* C14H12BClN2O2 [C2/m]: r2SCAN+rVV10 shifted to the HSE06 gap real part of the refractive index at 589 nm with the electric field 30° off the a axis 1.51, refractive index n for 589 nm light polarised at 22° to the c axis 2.00, refractive index n<sub>b</sub> at 589 nm 2.04
* MnPd3Ag [P21/m]: r2SCAN max. atomic-sphere spin moment m<sub>s</sub> 4.24 μ_B